Calculated properties

| compound | space group | case | method | remark | result |
|---|---|---|---|---|---|
| H–Si(100)(2×1) with one Si–H bond per dimer atom | - | band of the skeletal bend at C bonded to three C and Ru (mixed with the skeletal bend at Ru bonded to five C and two Si; the lower in wavenumber of 2 such; one mode per cell) at the reacting site after the step Si-H* + Ru(EtCp)(dmpd) → Si-Ru(EtCp)* + Hdmpd (dmpd = 2,4-dimethylpentadienyl), in-plane cell area of 1.2 nm² | r2SCAN+rVV10 | the product may have lower forms | assigned motion's contribution to the vibrational band 22 % |
| monoclinic P21/c HfO2 with 3.12% Mg substitution on the cation sublattice and, on the O sublattice, 1.56% charge-compensating plus 1.56% uncompensated vacancies | - | zero external stress, random alloy modelled by one Hf31MgO62 SQS | GGA-PBEsol | not checked against measurements | energy relative to the polar orthorhombic Pca2_1 phase -53.0 meV per formula unit |
| Nb substituting for one Si atom at a depth of 5.4 Å in Sc-terminated ScSi(010) | - | c shortest, b longest axis (c < a < b) | BEEF-vdW on rescaled rev-vdW-DF2 geometries | the same calculation in rev-vdW-DF2 missed its lab check on pure metals | formation energy of substitutional Nb on the Si site (referenced to the elemental solids) 3.59 eV |
| CH3CHI* on dmpd-precovered Ru(0001) (1.3 dmpd/nm²) | - | 1.59 nm² cell, dmpd: 2,4-dimethylpentadienyl | optB88-vdW//rev-vdW-DF2 | the same calculation in rev-vdW-DF2 missed its lab check on clean surfaces | energy of formation from CH4(g), HI(g) and H2(g) 0.45 eV |
| SrF2 | No. 225 | fluorite phase, (111)[11-2] shear deformation with the remaining strain components free to relax | r²SCAN | - | length of the most stretched Sr–F bond at 17.5% shear strain 2.627 Å; length of the most stretched Sr–F bond at 21% shear strain 2.659 Å |
| the reaction SiH2Cl2* → SiH2Cl* + Cl* on Si-terminated MnP-type RhSi(011) (axes b < a < c) precovered with 10.1 F per nm² | - | 1.58 nm² cell | r2SCAN+rVV10//rev-vdW-DF2 | the same calculation in rev-vdW-DF2 missed its lab check on clean surfaces' barriers; the surface itself rearranges; the layer rearranges into a lower form than its reference; the layer has a lower arrangement that the search missed; counts from the reactant's rearranged layer; the top may be too high, as its layer is in a higher form than the reactant's; may include a further rebuilding of the surface; only an estimate, as no saddle converged | activation barrier relative to the adsorbed reactant 0.27 eV |
| ALD surface step IrCl3* + Si* → IrCl2* + SiCl* on Ir(111) with 7.8 nm⁻² of preadsorbed Si | - | in-plane cell area 1.03 nm² | rev-vdW-DF2 | this method missed its lab check on clean surfaces' barriers; the surface itself rearranges; a pose with a barely broken bond is lower; an adsorbed state may be short-lived; it may split as it lands; only an estimate, as no saddle converged; the top lies below the separated reactants or products | ΔE‡ from the separately adsorbed reactants -0.14 eV |
| Si–Ge bond cleavage in SiH2(OH)-GeH3 (SiGe cluster model) by HF2⁻ and NH4⁺ in aqueous solution | - | 3 additional explicit water molecules, 1 M preassociated etchant, associative pathway | r2SCAN-D4/SMD//B3LYP-D4 | this method missed its lab check; ωB97M-V's barriers for Ge and SiGe are far above those from measured etch rates | Gibbs free energy of activation ΔG‡ at 25 °C for the greatest climb from the reactants or any previously reached minimum 51.5 kJ/mol; base-10 logarithm of the per-bond Eyring rate in s⁻¹ at 25 °C and a pre-associated etchant concentration of 1 mol L⁻¹ 3.8 |
| 4H-SiC | No. 186 | complex formed by a scandium atom occupying a silicon lattice site and a magnesium atom occupying a silicon lattice site, 4H polytype, charge -1, spin 1, on the hexagonal site of Si and the quasi-cubic site of Si, about C1 symmetry, nucleus: Si with 4 C at 1.85 to 1.89 Å, 3.44 Å from the atom with the most spin | HSE | the ground state is unsure; the isotropic part lacks core polarization | weakest principal silicon-29 hyperfine coupling 13.9 MHz; ²⁹Si hyperfine parameter A_2 (principal values ordered by magnitude) 15.4 MHz; ²⁹Si A-tensor eigenvalue of greatest magnitude 16.1 MHz |
| the reaction MoO2Cl2* → MoO2Cl* + Cl* on Mo(110) precovered with 3.6 CH3 per nm² | - | 1.12 nm² cell | harmonic transition-state theory on r2SCAN+rVV10//rev-vdW-DF2 | the same calculation in rev-vdW-DF2 missed its lab check on clean surfaces' barriers; may be too fast, as any rise to the separated fragments isn't counted | log10(k_f/s⁻¹) at 200 °C 6.7; log10(k_f/s⁻¹) at 300 °C 7.7; log10(k_f/s⁻¹) at 400 °C 8.4 |
| a shorted capacitor of wurtzite Al0.67Sc0.33N (0001) between Ti-ended TiN(111) electrodes | - | 8 cation planes thick, ordered alloy with zigzag chains of the rarer cation, rock-salt TiN strained to fit the film, abrupt single-domain model, with Sc in place of all the outermost cations at its top interface, polarized toward the top interface | PBEsol on r2SCAN+rVV10 geometries | the same calculation in HSE06 missed its lab check; the electrode is strained by up to 5.6% | electron barrier height for polarization directed away from the interface 0.40 eV; electron barrier height for polarization directed toward the interface 1.17 eV; hole barrier height for polarization directed away from the interface 2.41 eV; φ_Bp at the interface where P points from the film into the electrode 1.64 eV |
| NH2/NH-covered β-Si3N4(0001) (6.0/6.0 per nm²) after addition of HF at 1.3 per nm² | - | recoil ejection of NH3 from the surface, non-covalently held NH3, kicked as one body along the outward normal with 0.4487 eV, N depth 0.64 Å from the topmost atom, 1.50 nm² cell, 0 K, one trajectory | r2SCAN molecular dynamics | may be off, as the trajectory didn't conserve energy well | increase in potential energy at t = 23.8 fs 0.07 eV; increase in potential energy at t = 49.3 fs 0.17 eV; increase in potential energy at t = 79.3 fs 0.25 eV |
| all-amorphous Al2O3-on-InGaZn4O7 stack | - | Zn atom (bonded to 1 N at 1.93 Å and 3 O at 1.95 to 2.17 Å; bonded to the added N; 2.9 Å into the amorphous InGaZn4O7 from the interface) at an O vacancy with added N (charge 0; spin moment 1 μB; 2.2 Å into the amorphous InGaZn4O7 from the interface) in a stack | r2SCAN ΔSCF on HSE06 geometries | atoms' shifts narrowly missed their lab check; one small model of the interface; the mean of any spin-split line | Zn 2p BE shift vs. the same atom without the defect -0.28 eV |
| MgO | No. 225 | Mg primary knock-on atom (PKA), 74 eV PKA bonded to 6 O, 184-atom supercell, 0 K, recoil along [-1 -0.88 -0.23], 42° from the direction to a bonded neighbor, impact parameter 0.6 Å relative to the Mg atom 2.9 Å ahead, single trajectory | r2SCAN molecular dynamics | - | displacement of the primary knock-on atom from its lattice site at 3.25 fs 0.78 Å; displacement of the primary knock-on atom from its lattice site at 4.67 fs 1.11 Å; displacement of the primary knock-on atom from its lattice site at 7.12 fs 1.64 Å; displacement of the primary knock-on atom from its lattice site at 10.34 fs 2.23 Å; displacement of the primary knock-on atom from its lattice site at 15.16 fs 2.75 Å; displacement of the primary knock-on atom from its lattice site at 22.96 fs 3.07 Å |
| monoclinic ZrO2 | - | complex formed by a titanium atom occupying a zirconium lattice site and a hafnium atom occupying a zirconium lattice site, charge 0, atom: Ti with 7 O at 1.88 to 2.34 Å, part of the defect | r²SCAN | - | ground-state Bader charge of Ti 2.31 e |
| adlayer of atomic Cl on Al/Cu-terminated η2-CuAl(001) (axes b < c < a) | - | in-plane cell area 1.23 nm² | rev-vdW-DF2 | the surface itself rearranges; may be far too high, as forms that rebuild the surface were set aside | work function for an areal density of 10.6 adsorbates per nm² 5.56 eV; average Bader charge per adsorbate at a coverage of 10.6 nm⁻² -0.76 e |
| W | Pm-3n | Fe on W's site, the lowest of the inequivalent sites | r²SCAN | not checked against measurements | solution energy of Fe relative to bulk Fe 0.61 eV |
| monoclinic HfO2 | - | complex formed by a hydrogen interstitial defect and a tantalum atom occupying a hafnium lattice site, overall spin moment 1 μB when the defect charge is -1, 2 μB when it is -2, metastable arrangement when it is -1 | DD-r2SCAN + one-dimensional multiphonon theory with HSE06 coupling | the pair isn't bound at some charges; such values missed their lab check badly, and real capture can be far faster | electron capture cross-section σ_n at 300 K via direct multiphonon emission, defect charge q = -1 before capture 4.1e-16 cm² |
| non-crystalline In–Ga–Zn oxide with [In]:[Ga]:[Zn] = 3:1:1 | - | O atom (bonded to 3 In and 1 Zn; 2.71 Å from the defect) at an O vacancy holding one H (charge -1; as H on metal; the missing O was bonded to 2 In, 1 Ga and 1 Zn; nearest metals Zn at 2.0 Å, Ga at 2.1 Å, In at 2.3 Å, In at 2.5 Å and In at 3.2 Å) | LAK on r2SCAN geometries | such values missed their lab check; a learned potential made the glass; it may ionize in a larger cell; metals trap two of the electrons, and in HSE06 such forms are almost never as stable as charge +1 | ¹⁷O QCC (C_Q) 2.90 MHz |
| solid Y(C11H21Si2)3 (C11H21Si2 has SMILES C[Si](C)(C)c1cc[c-]([Si](C)(C)C)c1) | - | molecular crystal, space group P21/c, 4 formula units per primitive cell | rev-vdW-DF2 | - | crystal density 1.174 g/cc; unit-cell length along the unique axis 13.511 Å |
| tetragonal GeO2 | - | complex formed by an oxygen vacancy and an oxygen vacancy, charge +1, spin 1/2, about C2h symmetry, nucleus: O with 3 Ge at 1.86 to 1.87 Å, 1.86 Å from the atom with the most spin, mean of 2 alike | HSE | - | ¹⁷O isotropic hyperfine coupling constant -45.7 MHz; ¹⁷O dipolar hyperfine coupling T (A∥ = a_iso + 2T) -7.22 MHz; quadrupolar coupling constant χ of oxygen-17 7.79 MHz; asymmetry parameter of the electric-field-gradient (EFG) tensor 0.08; Voronoi spin population of the atom 0.045 electrons; PAW-sphere s spin population of the atom 0.005 electrons |
| free-standing h-BN monolayer with one hexagonal ring removed and its 6 rim atoms each terminated with one H, plus one Fe adatom | - | - | r2SCAN+rVV10 | this method missed its lab check | energy at the top of the pass-through barrier, relative to the atom far from the sheet 0.00 eV; energy difference between the penetration transition state and an adatom on the pristine sheet, positive if the transition state is higher 0.39 eV |
| amorphous ternary oxide containing gallium and zinc in a mole ratio of 1 to 1 | - | Zn atom (neighbours O at 1.95, 1.97, 2.00 and 2.04 Å; nearest metal Ga at 3.04 Å; 2.01 Å from the defect) at an O vacancy (charge +2; the missing O was bonded to 2 Ga and 1 Zn; nearest metals Ga at 1.6 Å, Ga at 2.0 Å, Zn at 2.0 Å, Zn at 3.0 Å and Zn at 3.4 Å) | LAK ΔSCF on r2SCAN geometries | not checked against measurements; a learned potential made the glass; includes a lasting rearrangement of the glass; without the cell's charged background, about 0.2 eV higher per unit of positive charge | Zn 2p XPS binding energy shift vs. the mean over Zn atoms in the defect-free film -0.01 eV |
| amorphous ternary oxide containing gallium and zinc in a mole ratio of 1 to 2 | - | O atom (bonded to 1 Ga and 2 Zn; 3.75 Å from the defect) at an O vacancy (charge +2; the missing O was bonded to 3 Zn; nearest metals Zn at 2.1 Å, Zn at 2.7 Å, Zn at 2.7 Å, Ga at 3.2 Å and Zn at 3.3 Å) | LAK on r2SCAN geometries | such values missed their lab check; a learned potential made the glass; includes a lasting rearrangement of the glass | ¹⁷O QCC (C_Q) 4.53 MHz |
| reaction Ru(Me-amd)2(CO)2* → Ru(CH3NC(CH3)NCH2)(Me-amd)(CO)2* + H* on Al-terminated RuAl(100) precovered with 4.3 C2H5 per nm² | - | 1.61 nm² cell, Me-amd: N,N'-dimethylacetamidinate | harmonic transition-state theory on optB88-vdW//rev-vdW-DF2 | the same calculation in rev-vdW-DF2 missed its lab check on clean surfaces' barriers; may be too fast, as any rise to the separated fragments isn't counted | log10(k_f/s⁻¹) at 200 °C -5.7; log10(k_f/s⁻¹) at 300 °C -3.1; log10(k_f/s⁻¹) at 400 °C -1.3; log10 of the reactive sticking probability at 300 °C, assuming no blocking by the layer -12.6 |
| bilayer of H-WSeTe (Se-W-Te from the bottom) midway between AbA BcB and AbA CaC stacking | - | stacking listed bottom to top, anions in uppercase | rev-vdW-DF2 | not checked against measurements; sensitive to the choice of valence shells | energy difference ΔE with respect to the AbA BcB stacking order 22.77 meV per unit cell; interlayer distance between facing atomic planes 3.440 Å |
| first TS for hydrolysing the In-P bond of the In(OH)2(H2O)-PH2 cluster, a model of InP, in acid with H3O⁺ in water | - | 1 further explicit water, etchant at 1 mol/L, hydrolysis; at this point: 2 H transfers | B3LYP-D4/C-PCM | - | In–P distance to the leaving group 2.526 Å; imaginary frequency (absolute value) 1263 1/cm |
| a bilayer of MoSSe (S-Mo-Se from the bottom) on MoSSe (Se-Mo-S from the bottom) in AbA BcB stacking | - | under a vertical pressure of 2 GPa, sites lettered from the bottom, anions in capitals | r2SCAN+rVV10 | not checked against measurements | interlayer distance between facing atomic planes 2.862 Å; potential step ΔV (upper minus lower vacuum) -96.1 mV; frequency of the shearing vibration between rigid layers 24.9 1/cm; interlayer breathing frequency ω_LB in the rigid-layer model 44.0 1/cm; energy splitting of the two highest occupied bands at K 100 meV; average electrostatic potential at the top-layer atoms relative to the bottom-layer atoms -93.9 mV |
| diffusion of the pair of substitutional As and a vacancy on Si sites along the (113) twin boundary in C54 TiSi2 | - | cell setting with a < b < c | r²SCAN | not checked against measurements | defect segregation energy with respect to bulk TiSi2 (negative = bound) -1.78 eV |
| HfSi(210) surface step from HfBr4* + H* to HfBr3* + HBr* (reaction on the Si-terminated slab, bulk cell b < c < a) | - | - | rev-vdW-DF2 | this method puts whole depositions too far uphill | ΔE of reaction with adsorbates at infinite separation 1.42 eV |
| thermal ALD of Co on Co(0001) from Co(CH2CHCH2)(CO)3, then chd | - | doses: 10 Pa for 2 s then 100 Pa for 10 s, with 5 s purges, chd: 1,3-cyclohexadiene | a mean-field microkinetic model on optB88-vdW//rev-vdW-DF2 (worse than guessing on published processes) | this model missed its lab check; the model has no sink for the precursor's carbon, so any that stays limits growth; saturation is unsure, as dense layers rebuild the surface; no growth of Co, with solid C favoured; that may be false, as this functional puts deposition too far uphill | net Co growth per cycle at 100 °C 0.00 atoms/nm²; net Co growth per cycle at 300 °C 0.00 atoms/nm²; net Co growth per cycle at 400 °C 0.00 atoms/nm² |
| Y | No. 194 | decohesion between adjacent (0001) planes | r²SCAN | this method missed its lab check; a lower, probably false magnetic state was set aside; leaves out plastic flow and lattice trapping | mode I Griffith fracture toughness 0.385 MPa m^0.5 |